Compound & Symmetry & System & Functional & Remark & ΔE$_{sub}$ [eV] \\
\hline
CoGa$_2$ & P2$_1$/m & Ga-site Al (11-fold site), 1 of 24 replaced & HSE & - & -0.4 \\
Sr2AuAl7 & P4mm & Ni substituting for Al (site 1 of 5), 1 in 28 & r²SCAN & - & 0.0 \\
Ba$_4$Hf$_3$S$_{10}$ & I4/mmm & Hf-site In (site 2 of 2), 1 of 6 replaced & GGA-PBEsol & - & 4.6 \\
zircon-type O$_4$VY & - & vanadium-site Ge, 1 of 6 replaced & GGA-PBEsol & - & 5.1 \\
PV$_2$ & Pnma & vanadium-site Hf (13-fold site), 1 of 16 replaced & GGA-PBEsol & - & -0.5 \\
Br$_6$K$_2$Te & P2$_1$/c & Br-site S (site 2 of 3), 1 of 24 replaced & PET-OMat-S (machine-learned potential) & - & 1.8 \\
AlCa$_2$GaIr$_2$ & C2/c & Ir-site Au, 1 of 8 replaced & r²SCAN & doubtful & -0.2 \\
Ge$_5$Sn$_2$ & P$\bar{1}$ & Ge-site Si (site 2 of 5), 1 of 20 replaced & HSE & - & 0.1 \\